{"formula": "SnPb4S2Se3", "sg": "Imm2", "xc": "HSE06", "remark": "doubtful: the cell and its end members may not have kept one structure", "energy relative to the composition-weighted average of Pb5S2Se3 and Sn5S2Se3 in their Immm forms [meV/atom]": 4.564}